DFT results

bare MgO(100), band of the C-H stretch of CH3 bonded to N (the highest in wavenumber of 3 such; 2 modes per cell) at the reacting site after the step SiMe3(NMe2) → SiMe3* + NMe2*, 1.4 nm² cell / rev-vdW-DF2 (remark: the product may have lower forms) / mean length of the bonds involved in the stretch 1.104 Å
IrSi [No. 62], additional atom of tantalum, on an Ir site, having kicked out the Ir atom / DFT (r2SCAN) / Bader charge on Ta 1.68 e / μ(Ta) 0 μ_B / defect relaxation volume 25.5 Å3 / minimum Ta-Ir distance 2.61 Å / minimum Ta-Si distance 2.65 Å
fluorite PtAl2(110) with 8.1 O atoms per nm², deposited at random and annealed, average of 2 samples, 148 Å² surface supercell / PBEsol + Boltzmann transport (remark: the same calculation in r2SCAN missed its lab check on pure metals) / 1 - p (0 for a specular surface) 0.850 / Δρ·d per surface, thick-film limit, averaged over current directions 12.32 μΩ cm nm / thickness-normalized surface resistivity contribution, Δρ·t per surface, thick film, [1-10] current direction 11.17 μΩ cm nm / thickness-normalized surface resistivity contribution, Δρ·t per surface, thick film, [001] current direction 13.48 μΩ cm nm
a-In-Ga-O (cation ratio In:Ga = 1:1), O atom (bonded to 2 In and 1 Ga; 3.46 Å from the defect) at an O vacancy with one H 3.2 Å away (charge -1; as H on metal; the missing O was bonded to 3 In and 1 Ga; the metals nearest to the vacant site are Ga at 1.7 Å, In at 1.8 Å, In at 2.5 Å, Ga at 3.6 Å and Ga at 3.7 Å) / DFT (r2SCAN) (remark: not checked against measurements; a learned potential made the glass; metals trap two of the electrons, and in HSE06 such forms are almost never as stable as charge +1; without the cell's charged background, about 0.2 eV higher per unit of positive charge; with the core hole its sign may differ) / initial-state contribution to the O 1s binding energy shift from the average over O atoms in the defect-free film -0.44 eV / O 1s BE shift (initial state only, same atom, defective minus pristine) -0.28 eV
beta-Si₃N₄, vanadium-on-Si substitution, charge -2, spin 3/2, about Cs symmetry, nucleus: V with 4 N at 1.98 to 2.00 Å, part of the defect and with the most spin / hybrid DFT (HSE06) (remark: transition-metal guests' couplings missed their lab check; the orbital term is left out, and may be large) / A(⁵¹V) principal value (smallest in magnitude) -69.0 MHz / principal ⁵¹V hyperfine coupling constant of intermediate magnitude -82.2 MHz / largest-magnitude principal value of the ⁵¹V hyperfine tensor -128 MHz / core spin-polarization contribution to A_iso(⁵¹V) -203 MHz
amorphous SiOCN with 11% H (modelled as Si40O40N18C10H14), reaction Si-N + CH3OH → Si-OCH3 + H-N of one molecule with one Si-N bond, mean over 3 typical bonds / PBE0-D3(BJ) on r2SCAN+rVV10 geometries (remark: barely checked against measurements; the glass is a bond-switching model; probably about 0.2 eV too low, to judge by coupled cluster on molecules; at some sites the attacked bond doesn't fully break; at some sites a higher saddle may lie on the way) / ETS (vs. free gas + empty glass) 2.08 eV / barrier height from the molecule's lowest-energy configuration adjacent to the bond 2.44 eV
interstitial H near the interface of SiO2 on Si0.75Ge0.25(110) strained to Si, 4.3 Å into the amorphous SiO2 from interface 1, bonded to 1 Si at charge +1, bonded to 1 Si at charge -1 / HISS (remark: one site in one model; its rebonding leaves an atom further out short of a bond; the same calculation in HSE06 missed its lab check) / U_eff = E(q+1) + E(q−1) − 2E(q) at q = 0 -2.06 eV
SiH₃SiH₂ on silicon-terminated tetragonal MoSi₂(112) with a pre-existing C₆H₆ coverage of 1.8 per nm², slab cell with a surface area of 1.65 nm² / optB88-vdW//rev-vdW-DF2 (remark: the same calculation in rev-vdW-DF2 missed its lab check on clean surfaces; the clean surface's cell may differ in width) / adsorption energy difference from the bare surface (positive if weaker) 0.10 eV
c-BN, Cr-on-B substitution (Cr_B), charge -1, spin 2, about Cs symmetry, nucleus: B with 4 N at 1.51 to 1.59 Å, 2.58 Å from the atom with the most spin, mean of 4 alike / hybrid DFT (HSE06) (remark: in a test radical the isotropic part was over 25% off the all-electron value) / ¹¹B Fermi contact term A_iso 3.08 MHz / A_dip(¹¹B) (A∥ = A_iso + 2A_dip) 1.25 MHz
AlN, Os-on-Al substitution (Os_Al), μ_tot(q = +3) = 2 μB, μ_tot(q = +2) = 1 μB / HISS (remark: such values missed their lab check) / spectral width of the emission at T = 0 K (e⁻ capture, initial q = +3) 0.48 eV
CH₃CH₂OH* dissociation to CH₃CHOH* + H* on O/Ru(0001) with 9.8 O atoms/nm², slab cell with a surface area of 1.02 nm² / harmonic transition-state theory on RPBE//rev-vdW-DF2 (remark: the barrier may be too high, as the path starts above the reactants' lowest state) / log10(kf/s⁻¹) at 200 °C -0.1 / log10(kf/s⁻¹) at 300 °C 2.2 / log10(kf/s⁻¹) at 400 °C 3.8 / lg(k_rev/s⁻¹) at 300 °C, site-normalised, unit coverages 11.7
ZnO, Mn-on-Zn substitution (Mn_Zn), charge 0, spin 5/2, about C3v symmetry, nucleus: O with 3 Zn at 1.96 to 1.97 Å and 1 Mn at 2.03 Å, 2.03 Å from the atom with the most spin, mean of 3 alike / hybrid DFT (HSE06) / site-projected net spin of p character (PAW sphere) 0.036 electrons
W substituting for Al at the Σ5 (310)[001] symmetric tilt grain boundary in θ-CuAl₂, 0.91 nm² per solute atom / DFT (r2SCAN) (remark: not checked against measurements) / solute-induced change in the work of separation per solute atom in the Rice-Wang model, lowest-energy site on either fracture surface (negative = embrittling) 0.25 eV / segregation-induced change in ideal work of fracture per unit area, solute at its most stable site on either fracture surface 0.04 J m⁻² / surface segregation energy from a substitutional site in bulk CuAl₂, solute at its most stable site on either fracture surface (negative if bound) -0.30 eV
a-In-Zn-O (cation ratio In:Zn = 2:1), In atom (bonded to 6 O; to 4 O without the defect; 3.90 Å from the defect) at an O vacancy (charge +2; the missing O was bonded to 3 In; nearest metals In at 2.0 Å, In at 2.5 Å, In at 3.4 Å, In at 3.5 Å and In at 3.7 Å) / LAK on r2SCAN geometries (remark: such values missed their lab check, which had only other elements; a learned potential made the glass) / quadrupole coupling constant C_Q of ¹¹⁵In 251 MHz
adsorbate-free monoclinic HfO₂(-111), reaction GaEt3 → GaEt2* + Et* (dissociative adsorption), in-plane supercell area 1.31 nm² / r2SCAN+rVV10 / Bader charge on the reacting Hf atom in the transition state 2.67 e / Bader charge on the reacting O atom in the transition state -1.34 e / Bader charge on the reacting Ga atom in the transition state 1.40 e / Bader charge on the reacting C atom in the transition state -0.54 e
InGaZnO4 [P2/m], Hf on In's site next to interstitial F, with its cations ordered, on the In site with 6 O neighbours at a mean 2.19 Å, net spin 1 μB at charge +1 and 0 μB at charge 0, in a metastable form at charge +1 / HISS / total mass-weighted distortion ΔQ (+1/0) 8.55 amu^½ Å / maximum ionic displacement between the +1 and 0 charge states 0.89 Å